PtNiSe2Br2 (P-3m1) was studied in r²SCAN+rVV10 (remark: the magnetic order is undecided), where its net spin moment equals 0.3 μB per atom. Within r2SCAN, HfSc2N3 (P-3m1) is found to have a net spin moment of 0.0 μB per atom. Within r2SCAN, Al6NbZr (P4/mmm) is found to have a net spin moment of 0.0 μB per atom. Within r2SCAN, WMn3B4 (P21/m) is found to have a net spin moment of 0.9 μB per atom. Within r2SCAN, Cu2GeO3 (P-1) is found to have a net spin moment of 0.0 μB per atom. Within r²SCAN+U, CrGaF6 (R32) is found to have a net spin moment of 0.0 μB per atom. Sn2LaBaSiP3S12 (P1) was studied in SCAN, where its net spin moment equals 0.0 μB per atom. Within r²SCAN+rVV10, V6SiAs (F4_132) is found to have a net spin moment of 0.0 μB per atom. Within r2SCAN, Os2Tc2C (P6_3/mmc) is found to have a net spin moment of 0.0 μB per atom. BiSnCs (P-4m2) was studied in r2SCAN, where its net spin moment equals 0.0 μB per atom. Within r2SCAN, silver metasilicate (P2_12_12_1) is found to have a net spin moment of 0.0 μB per atom. InSiPSe (R3m) was studied in r²SCAN+rVV10, where its net spin moment equals 0.0 μB per atom. Ag3Rb12O5 (P321) was studied in r²SCAN+rVV10, where its net spin moment equals 0.0 μB per atom. Within r2SCAN, Hf2SiN4 (Fd-3m) is found to have a net spin moment of 0.0 μB per atom. ZnP2O6 (Cc) was studied in HSE06, where its net spin moment equals 0.0 μB per atom. GeRuSe (Pmn2_1) was studied in r²SCAN+rVV10, where its net spin moment equals 0.0 μB per atom. AuY2C2 (I4/mmm) was studied in r2SCAN, where its net spin moment equals 0.0 μB per atom. Within r²SCAN+rVV10, AlCdSbTe (Pmn2_1) is found to have a net spin moment of 0.0 μB per atom. gallium oxychloride (Pca2_1) was studied in HSE06+D3, where its net spin moment equals 0.0 μB per atom. Within r2SCAN, MgBiSbTeO8 (C2) is found to have a net spin moment of 0.0 μB per atom. Within r2SCAN, TaCa2Si6N11 (P4bm) is found to have a net spin moment of 0.0 μB per atom. Ti4BiGd3O14 (P2_1) was studied in r²SCAN+U (remark: the magnetic order is undecided), where its net spin moment equals 0.0 μB per atom. Within r2SCAN, NiMg (Fd-3m) (remark: the magnetic order is undecided) is found to have a net spin moment of 0.0 μB per atom. Within r2SCAN, ordered In0.125Ga0.875N (Cm) is found to have a net spin moment of 0.0 μB per atom.